orthorhombic Pca2₁ HfO2, (111) film at -3% biaxial strain, lowest unconstrained path found for polarization reversal in 32 formula units by DFT-PBEsol (remark: not checked against measurements; the path passes a structure below both polar states) → ferroelectric switching barrier 20.5 meV per formula unit
wurtzite AlN co-doped with Be (4.17% of cation sites) and Hf (4.17% of cation sites), stress-free, one quasi-random Al44Be2Hf2N48 cell, uniform polarization reversal through the layered hexagonal structure by HSE06 on r2SCAN+rVV10 geometries (remark: not checked against measurements) → ferroelectric switching barrier 199.5 meV per formula unit
Sn-substituted Pca2₁ ZrO2, 6.25% of cation sites, stress-free, one quasi-random Zr30Sn2O64 cell, uniform polarization reversal with the polar and spacer layers swapping roles by DFT-PBEsol (remark: not checked against measurements; another path to the same state is lower) → ferroelectric switching barrier 84.2 meV per formula unit
wurtzite AlN, (0001) film at 0% biaxial strain, lowest unconstrained path found for polarization reversal in 48 formula units by HSE06 on r2SCAN+rVV10 geometries (remark: not checked against measurements) → ferroelectric switching barrier 93.0 meV per formula unit
polar orthorhombic (Pca21) ZrO2 with Ca on 3.12% of the cation sites and Mo on 3.12% of the cation sites, stress-free, one quasi-random Zr30CaMoO64 cell, lowest unconstrained path found for polarization reversal in 32 formula units by r2SCAN+rVV10 (remark: not checked against measurements) → ferroelectric switching barrier 18.5 meV per formula unit
Pca2₁ ZrO2 with 6.25% Sc on cation sites and 3.12% F on anion sites, stress-free, one quasi-random Zr30Sc2O62F2 cell, lowest unconstrained path found for polarization reversal in 32 formula units by DFT-PBEsol (remark: not checked against measurements) → ferroelectric switching barrier 45.3 meV per formula unit
Ti-substituted Pca2₁ HfO2, 6.25% of cation sites, (111) film at +2% biaxial strain, one quasi-random Hf30Ti2O64 cell, uniform polarization reversal through the tetragonal structure by r2SCAN+rVV10 (remark: not checked against measurements; the tetragonal structure is distorted) → ferroelectric switching barrier 64.2 meV per formula unit, energy of the switched state referenced to the as-built state, dopants staying on the same sites 6.4 meV per formula unit, switched charge density along c divided by two (Ps) 47.0 μC/cm2, out-of-plane Ps 26.8 μC/cm2
polar orthorhombic (Pca21) ZrO2 with Ge on 6.25% of the cation sites, (111) film at +2% biaxial strain, one quasi-random Zr30Ge2O64 cell, uniform polarization reversal with the polar and spacer layers swapping roles by DFT-PBEsol (remark: not checked against measurements; the polar phase is strongly distorted) → ferroelectric switching barrier 8.7 meV per formula unit, energy of the switched state referenced to the as-built state, dopants staying on the same sites 0.0 meV per formula unit, switched charge density along c divided by two (Ps) 37.2 μC/cm2
wurtzite Al0.75Sc0.25N doped with 8.33% Y on the cation sites, (0001) film at +2% biaxial strain, one quasi-random Al32Sc12Y4N48 cell, uniform polarization reversal through the layered hexagonal structure by DFT (LDA) (remark: not checked against measurements) → ferroelectric switching barrier 115.8 meV per formula unit, energy of the switched state referenced to the as-built state, dopants staying on the same sites 13.0 meV per formula unit
Ge-substituted Pca2₁ Hf0.5Zr0.5O2, 6.25% of cation sites, stress-free, one quasi-random Hf15Zr15Ge2O64 cell, uniform polarization reversal with the polar and spacer layers swapping roles by r2SCAN+rVV10 (remark: not checked against measurements; another path to the same state is lower) → ferroelectric switching barrier 50.9 meV per formula unit
polar orthorhombic (Pca21) ZrO2 with Y on 6.25% of the cation sites and compensating vacancies on 1.56% of the O sites, (111) film at +2% biaxial strain, one quasi-random Zr30Y2O63 cell, uniform polarization reversal through the tetragonal structure by DFT-r2SCAN (remark: not checked against measurements; the tetragonal structure is distorted) → ferroelectric switching barrier 20.2 meV per formula unit, energy of the switched state referenced to the as-built state, dopants staying on the same sites 11.3 meV per formula unit, switched charge density along c divided by two (Ps) 39.5 μC/cm2
polar orthorhombic (Pca21) Hf0.5Zr0.5O2 with Sc on 6.25% of the cation sites and compensating vacancies on 1.56% of the O sites, (001) film at -1% biaxial strain, one quasi-random Hf15Zr15Sc2O63 cell, lowest unconstrained path found for polarization reversal in 32 formula units by DFT-r2SCAN (remark: not checked against measurements; the path passes a structure below both polar states) → ferroelectric switching barrier 30.7 meV per formula unit